{"formula": "AuPSe4", "sg": "P-1", "case": "Ge atom occupying a P lattice site (Ge_P), 1 in 6", "xc": "r2SCAN+D3(BJ)", "substitution energy E_sub [eV]": 0.32}
{"formula": "In3Te4", "sg": "R-3m", "case": "Al atom occupying an In lattice site (Al_In) (site 1 of 2), 1 in 12", "xc": "PET-OMAD-S (machine-learned potential)", "remark": "doubtful: it includes the strain energy of another functional's geometry", "substitution energy E_sub [eV]": -0.05}
{"formula": "PbSi5Ge6", "sg": "P3m1", "case": "P atom occupying a Ge lattice site (P_Ge) (site 2 of 6), 1 in 18", "xc": "DFT-r2SCAN", "substitution energy E_sub [eV]": -0.26}
{"formula": "Y4Ge2N", "sg": "I4/mmm", "case": "Sn atom occupying a Ge lattice site (Sn_Ge), 1 in 10", "xc": "DFT-PBEsol", "substitution energy E_sub [eV]": 0.08}
{"formula": "V2Pt2SSe7", "sg": "Pm", "case": "I substituting for Se (site 2 of 7), 1 in 14", "xc": "PET-OMat-S (machine-learned potential)", "remark": "doubtful: it includes the strain energy of another functional's geometry", "substitution energy E_sub [eV]": 0.21}
{"formula": "NaBiHf2O6", "sg": "R3", "case": "P atom occupying an O lattice site (P_O) (2-fold site), 1 in 18", "xc": "r2SCAN+rVV10", "remark": "doubtful: it includes the strain energy of another functional's geometry", "substitution energy E_sub [eV]": 6.43}
{"formula": "HP2-SiS2", "case": "Ir atom occupying a Si lattice site (Ir_Si) (site 1 of 3), 1 in 12", "xc": "DFT-PBEsol", "substitution energy E_sub [eV]": 3.16}
{"formula": "Nb2Ir2GaBi", "sg": "Fdd2", "case": "Os atom occupying an Ir lattice site (Os_Ir), 1 in 8", "xc": "DFT-PBEsol", "substitution energy E_sub [eV]": 1.54}